PBEsol+U gives vanadium substituting for Se in calcium selenate [No. 64] (1 of 4 replaced) a net spin moment of the cell of 1 μB and a largest spin moment on one atom of 0.234 μB.

AM05 predicts that Sr substituting for Cs in Cs2PtF6 [P-3m1] (25% Sr) has a net spin moment of the cell of 1 μB and a largest spin moment on one atom of 0.637 μB.

DFT-HSE06 predicts that Ge substituting for Al (site 3 of 5) in InAl5Sb6 [Pm] (1 in 10) (remark: doubtful) has a net spin moment of the cell of 0.000 μB and a largest spin moment on one atom of 0.000 μB.

DFT-r2SCAN predicts that a neutral I monovacancy (VI) (site 2 of 5) in Cs2Hg3I8 [No. 8] (cell size N_atoms = 26) has a net spin moment of the cell of 1 μB and a largest spin moment on one atom of 0.278 μB.

optB88-vdW gives V substituting for Pd in PdAl [P213] (3.12% V) a net spin moment of the cell of 0.005 μB and a largest spin moment on one atom of 0.005 μB.

mBJ predicts that F substituting for O (FO) (3-fold site) in grattarolaite (Fe3O7P) [No. 160] (14.3% F doping) (remark: not the ground state) has a net spin moment of the cell of 14 μB and a largest spin moment on one atom of 4.120 μB.

r2SCAN+D4 gives a neutral Cd monovacancy (VCd) in Cd2Hg5Te7 [No. 119] (cell size N_atoms = 28) (remark: doubtful) a net spin moment of the cell of 0.005 μB.

r2SCAN+rVV10 gives I substituting for Te (ITe) (site 2 of 2) in BiBr4Te2 [No. 2] (1 of 8 replaced) a net spin moment of the cell of 1 μB and a largest spin moment on one atom of 0.269 μB.

rVV10 predicts that Se substituting for N (SeN) (next to 1 C) in copper(I) dicyanamide [No. 63] (1 of 24 replaced) has a net spin moment of the cell of 1 μB and a largest spin moment on one atom of 0.205 μB.

DFT-r2SCAN predicts that Cd substituting for Cu (CdCu) in copper(I) chromite [No. 63] (1 of 8 replaced) (remark: doubtful) has a net spin moment of the cell of 0.036 μB and a largest spin moment on one atom of 2.656 μB.

DFT-r2SCAN gives Ni substituting for Ag (NiAg) in 2H-silver aluminum oxide (1 of 8 replaced) a net spin moment of the cell of 1.006 μB and a largest spin moment on one atom of 0.814 μB.

PBEsol+U+D3(BJ) predicts that Cu substituting for Li (CuLi) (site 2 of 2) in hexagonal dilithium peroxide [No. 194] (25% Cu doping) has a net spin moment of the cell of 1.992 μB and a largest spin moment on one atom of 0.672 μB.

DFT (LDA) gives a neutral native Cs interstitial (Cs_i) in CsF6HgSc [No. 149] (cell size N_atoms = 27) (remark: doubtful) a net spin moment of the cell of 0.000 μB and a largest spin moment on one atom of 0.000 μB.

DFT-HSE06 predicts that a neutral Cs monovacancy (VCs) in ordered Cs0.5K0.5O [No. 15] (cell size N_atoms = 32) has a net spin moment of the cell of 1 μB.

r2SCAN+rVV10 predicts that Zn substituting for Ga (ZnGa) in gallium orthoniobate [No. 12] (25% Zn doping) has a net spin moment of the cell of 1 μB and a largest spin moment on one atom of 0.252 μB.

N12 gives a neutral Mn monovacancy (VMn) in stannite-type CuInMn2Se4 (cell size N_atoms = 32) a net spin moment of the cell of 2.999 μB and a largest spin moment on one atom of 4.035 μB.

BEEF-vdW predicts that a neutral As-on-In antisite defect (AsIn) (site 3 of 7) in As4In7PSb2 [No. 160] (cell size N_atoms = 42) has a net spin moment of the cell of 0.013 μB and a largest spin moment on one atom of 0.002 μB.

r2SCAN+rVV10 gives Mn substituting for Zn (MnZn) (site 1 of 2) in ordered Cd0.4Zn0.6O [No. 166] (1 of 12 replaced) (remark: doubtful: the moment doesn't fit the electron count, so bands are partly filled on this k-mesh) a net spin moment of the cell of 4.829 μB and a largest spin moment on one atom of 4.242 μB.

MS-PBEl gives a neutral Ti interstitial in MgHfTi2O7 [C2] (33-atom cell) a net spin moment of the cell of 2 μB and a largest spin moment on one atom of 1.226 μB.

DD-PBE0 predicts that a neutral Cd monovacancy (VCd) in Cd2F5K [No. 71] (cell size N_atoms = 32) has a net spin moment of the cell of 2 μB.

DFT-HSE06 gives Mn substituting for vanadium (Mn_V) in paramontroseite vanadium(IV) oxide (25% Mn doping) a net spin moment of the cell of 6 μB and a largest spin moment on one atom of 2.821 μB.

DFT-r2SCAN gives Cr substituting for Zn in Cu2ZnSnS4 [I-4] (1 in 4) a net spin moment of the cell of 4 μB and a largest spin moment on one atom of 3.510 μB.

DFT-HSE06 predicts that As substituting for S (AsS) (next to 3 Cd and 1 Mg) in CdMgSSe [No. 156] (1 of 8 replaced) (remark: doubtful) has a net spin moment of the cell of 1 μB.

r2SCAN+D4 gives In substituting for Si in tetragonal SiS2 [I-42d] (1 in 16) a net spin moment of the cell of 0.998 μB and a largest spin moment on one atom of 0.078 μB.